DFT results

At the r2SCAN+D3(BJ)-ATM level, Li5PS (P4/mmm, No. 123) (+0.8% uniaxial strain parallel to [001]) shows a V/N of 13.8 A^3/atom.
According to HSE06, mercury lead selenide (HgPbSe2) (P-4m2, No. 115) ((110)-plane biaxial strain: +2%) has a unit-cell edge length a of 4.539 Å, a lattice parameter c of 6.755 Å, a mass density of 6.760 g/cm³, a mean nearest-neighbour (NN) spacing of 2.771 Å, a minimum first-shell coordination distance d_min of Se of 2.707 Å and a longest Se–neighbour distance in the first coordination sphere of 2.961 Å.